DFT results

crystal; space group; theory; formation energy from the elements [eV per atom]
LiK2CsGe3Si; Pnma; r²SCAN; -0.29
CoMn2Si3; P3; r²SCAN; -0.36
AlGaTe2; Cmc2_1; r²SCANh; -0.51
NbAuMnS4; P2/m; r²SCAN+rVV10; -0.76